Calculated properties

DFT (r2SCAN) predicts that MoOsIr₂ (space group P2/m, monoclinic) has a heat of formation of -0.2 eV/atom.
DFT (r2SCAN) predicts that RuSn4Te2 (space group P-3m1) has a bulk modulus B0 of 24 GPa.
r²SCAN+rVV10 gives Rb₂MgI₂Cl₂ (space group I4/mmm, tetragonal) a modulus of elasticity in shear of 10 GPa and an E of 27 GPa.
DFT (r2SCAN) gives GaIr₂O₆ (space group P321, trigonal) (remark: the magnetic order is undecided) a total magnetic moment per atom of 0.0 Bohr magnetons per atom.
DFT (r2SCAN) predicts that MgHf₂N₃ (space group P-3m1, trigonal) has a calculated VBM–CBM gap of 0.0 eV.
hybrid DFT (HSE06) gives Hg₃In₂Te₂O₁₂ (space group Pn-3, cubic) a calculated VBM–CBM gap of 1.3 eV.
DFT (r2SCAN) predicts that the (130) surface of Sr6Hf4Ti5O24 (space group Cm) (remark: perhaps lowered by a distortion) has a specific surface energy of 1.2 J m-2.
r²SCAN+rVV10 predicts that Rb₂NaRuBr₆ (space group P2₁/c, monoclinic) has a total magnetic moment per atom of 0.1 Bohr magnetons per atom.
DFT (r2SCAN) gives a SrGa₂B₂O₇(112) slab (space group Cmcm, orthorhombic) a specific surface energy of 1.0 J m-2.
r²SCANh gives BeTiN2 (space group Pna21) a heat of formation of -1.4 eV/atom.
r²SCAN+rVV10 predicts that ordered Cd₀.₂₅Zn₀.₇₅Te (space group I-42m, tetragonal) has a total magnetic moment per atom of 0.0 Bohr magnetons per atom.
r²SCAN+rVV10 predicts that PbSn₂(SO₄)₂(SeO₄)₄ (space group P-1, triclinic) has a heat of formation of -1.0 eV/atom.
r²SCAN+rVV10 predicts that RbNd₂PTe₂ (space group P-3m1, trigonal) (remark: 4f moments left out) has a total magnetic moment per atom of 0.0 Bohr magnetons per atom.
DFT (r2SCAN) predicts that Cu₂Ga₂TeSe₃ (space group C2, monoclinic) has a calculated Eg (direct) of 0.57 eV.
DFT (r2SCAN) gives W2Re3 (space group P42/mnm) a heat of formation of 0.0 eV/atom.
r²SCANh predicts that Gd₂MgZrO₆ (space group P2₁/c, monoclinic) has a total magnetic moment per atom of 0.0 Bohr magnetons per atom.
DFT (r2SCAN) predicts that Hg₄Ge₂₃ (space group Pm-3n, cubic) has a bulk modulus B0 of 65 GPa.
DFT (r2SCAN) gives InSnO₂ (space group R-3m, rhombohedral) a calculated VBM–CBM gap of 0.0 eV.
DFT (r2SCAN) predicts that a SrCu₂ZnSe₃(101) slab (space group Pnma, orthorhombic) has a specific surface energy of 0.5 J m-2.
DFT (r2SCAN) gives Hf₃Zn₂N (space group Fd-3m, cubic) a bulk modulus B0 of 121 GPa.
hybrid DFT (HSE06) gives K₂SrO₂ (space group P-3m1, trigonal) a calculated VBM–CBM gap of 3.4 eV.
r²SCAN+rVV10 predicts that LaTh3C4 (space group Cm) has a volume per atom of 21 Å3/atom.
DFT (r2SCAN) predicts that CaGdGaHfO₆ (space group Pc, monoclinic) has a volume per atom of 12 Å3/atom.
DFT (r2SCAN) predicts that the H interstitial in Y₂MgSiO₆ (space group P2₁/c, monoclinic) has a binding energy of a single interstitial H atom of -3.35 eV, a volume occupied by a single inserted H atom of 4.0 Å³ and a change in the cell's net magnetic moment due to a single hydrogen interstitial of 1 μ_B.